Computed values

RPA@r2SCAN run on Ti4Mo (space group R-3m) finished: formation energy = 0.01 eV per atom
DFT (PBEsol) run on monoclinic Rb2BaCd2S4 (space group C2/m, No. 12) (remark: doubtful) finished: hole mass (harmonic mean over directions) = 1.244 m_e